Computed values

orthorhombic CsAlGeTe3 (space group Cmcm); r²SCAN+rVV10; ΔHf -0.65 eV atom⁻¹
tetragonal SrRh2Ga2 (space group I4/mmm); r²SCAN; ΔHf -0.76 eV atom⁻¹
rhombohedral Ca(OH)2 (space group R-3m); r²SCAN+rVV10; ΔHf -2.03 eV atom⁻¹ [experimental value: Ca(OH)2 (P-3m1): formation enthalpy -986.59 kJ/mol (298 K)]
tetragonal Li3TaO4 (space group I4/mmm); r²SCAN; ΔHf -2.65 eV atom⁻¹
tetragonal La3Ni2B2N3 (space group I4/mmm); r²SCAN; ΔHf -1.15 eV atom⁻¹
LiCaP (space group P63/mmc); r²SCAN+rVV10; ΔHf -1.18 eV atom⁻¹
orthorhombic Li3Zn3Sb2As (space group Imm2); HSE06; ΔHf -0.50 eV atom⁻¹
monoclinic K2PtO3 (space group C2/m); r²SCAN; ΔHf -1.12 eV atom⁻¹
Cs2LiTlF6 (space group C2/m); r²SCAN; ΔHf -2.69 eV atom⁻¹
trigonal ZrICl (space group P3m1); r²SCAN+rVV10; ΔHf -1.32 eV atom⁻¹
cubic YMgCd2 (space group Fm-3m); PBEsol; ΔHf -0.35 eV atom⁻¹
orthorhombic Nb4SiTe4 (space group Pbam); r²SCAN; ΔHf -0.73 eV atom⁻¹
TlAg2S2 (space group I4/mmm); r²SCAN; ΔHf -0.12 eV atom⁻¹
monoclinic WB2O6 (space group Cm); r²SCAN; ΔHf -2.40 eV atom⁻¹
LaBi2O4Cl (space group P4/mmm); r²SCAN; ΔHf -2.18 eV atom⁻¹
LaTeCl (space group Pnma); HSE06+D3; ΔHf -2.34 eV atom⁻¹
rhombohedral In6WO12 (space group R-3); r²SCAN; ΔHf -1.94 eV atom⁻¹
hexagonal Ca3AgHg2Pb3 (space group P-6m2); r²SCAN; ΔHf -0.49 eV atom⁻¹
trigonal InGeTe (space group P-3m1); r²SCAN+rVV10; ΔHf -0.26 eV atom⁻¹
Pb3(CN2)S2 (space group C2/m); r²SCAN+rVV10; ΔHf -0.29 eV atom⁻¹
cubic NbRuOsGa (space group F-43m); r²SCAN; ΔHf -0.46 eV atom⁻¹
cubic HgIn3 (space group Pm-3m); PBEsol; ΔHf -0.01 eV atom⁻¹
pyrite-type NiS2 (space group Pa-3); r²SCAN; ΔHf -0.43 eV atom⁻¹ [experimental value: formation enthalpy -131.38 kJ/mol (298 K)]
trigonal Na2BaMg(CO3)2F2 (space group P-3m1); HSE06; ΔHf -2.34 eV atom⁻¹
Sc2CS (space group R-3m); r²SCAN; ΔHf -1.55 eV atom⁻¹
cotunnite-type PbBr2; r²SCAN+rVV10; ΔHf -1.05 eV atom⁻¹ [experimental value: formation enthalpy -278.7 kJ/mol, or -0.9628 eV/atom (orthorhombic, 298 K)]
tetragonal KCuTe2 (space group P4/mbm); r²SCAN+rVV10; ΔHf -0.51 eV atom⁻¹
rhombohedral LiBaCoH6 (space group R3m); r²SCAN; ΔHf -0.44 eV atom⁻¹
rhombohedral TlInI2 (space group R-3m); HSE06+D3; ΔHf -0.54 eV atom⁻¹
orthorhombic Au2Hg (space group Cmcm); r²SCAN; ΔHf 0.06 eV atom⁻¹
monoclinic CsCuTeO3 (space group P21/m); r²SCAN; ΔHf -1.19 eV atom⁻¹
tetragonal BaCdBiP (space group I4/mmm); r²SCAN+rVV10; ΔHf -0.73 eV atom⁻¹